| compound | space group | functional | result |
|---|---|---|---|
| PuSbI6 | C2 | r²SCAN+rVV10 | effective valence band density of states (300 K) 2.2e+21 per cm³; energy separation to the next valence band of the same spin 0.14 eV; energy offset to the valence-band maximum of the other spin channel 0.46 eV |
| Sr2TaN3 | Cmc21 | r²SCAN | linear pressure coefficient of E_g 42.0 meV/GPa; calculated dE_g/d ln V -3.71 eV; calculated dE_g^dir/d ln V -2.92 eV; hydrostatic bulk modulus 88.3 GPa |
| LaPtAuSi2 | P4/nmm | r²SCAN | V/N 18.9 Å³ per atom |
| calcium ferrate(IV) | Imma | r²SCAN+U | Ca-3d N(E_F) per eV per Ca atom 0.004; Fe-3d N(E_F) per eV per Fe atom 0.12; O-2p N(E_F) per eV per O atom 0.13 |
| SnTeSe | Pmn21 | r²SCAN+rVV10 | E_form -0.27 eV per atom |
| Ni4RhPt5 | P4/mmm | r²SCAN | plasma frequency ω_p 6.44 eV; rms band velocity at the Fermi level 4.62 ×10⁵ m/s; product of electrical resistivity ρ and carrier mean free path λ 6.62 ×10⁻¹⁶ Ω m²; smallest principal plasma frequency 5.51 eV; ħω_p (max) 6.86 eV; resistivity × MFP along the best axis 5.78 ×10⁻¹⁶ Ω m² |
| Ba2ThRuO6 | C2/m | r²SCAN shifted to the HSE06 gap | refractive index extrapolated to infinite wavelength 2.20; optical dielectric constant 4.84; index of refraction at 589 nm 2.25; static electronic birefringence 0.033; birefringence (λ = 589 nm) 0.117; direct absorption edge (α = 1 μm⁻¹) 1.93 eV |
| BaZnInSn2 | I-4m2 | r²SCAN | electric field gradient V_zz at Sn -6.49 ×10²¹ V/m²; EFG asymmetry (Sn) 0.99 |
| Ca2YRuO6 | Pc | r²SCAN | effective hole mass along a direction tilted 16° from the c axis 7.3 m_e; hole effective mass at 16 degrees from the direction perpendicular to the bc plane 13 m_e; m_h* along b 22 m_e |
| AgCrF4 | Cmmm | r²SCAN+U | E_form -2.38 eV per atom |
| WCo3 | I4/mmm | r²SCAN + spin-orbit coupling | magnetic anisotropy constant K -0.72 MJ/m³; magnetocrystalline anisotropy energy -0.10 meV per magnetic atom |
| KPbBiBr6 | P-31c | HSE | calculated bandgap energy 3.77 eV |